First-principles data

Ni2Si3 (#164) (fixed Ni2Ga3 cell) was studied in PBE, where its mean density of states in a window of roughly ±0.2 eV centred on E_F equals 0.520 states/eV per atom.